dried amorphous SiO2 surface with strained, exposed Si and a free OH density of 1.4 nm⁻², surface Si atom (bonded to H and 3 O; 1.4 Å below the adsorbate-free surface's top heavy atom) beside reacted Si2H6 (split into H5Si2 (on O) and H (on Si)), areal coverage of 0.69 per square nanometer
functional: PBEsol ΔSCF on r2SCAN+rVV10 geometries
remark: its lab check passed, but had no case like this; one small patch, and a learned potential made the glass; the surface is metastable, as it has a lower form; other products may be lower
core-level Si 2p3/2 binding energy (from the vacuum level of the adsorbate-free surface, calibrated to one measured line): 108.33 eV
core-level Si 2p3/2 binding-energy shift (relative to the substrate's own line): -0.25 eV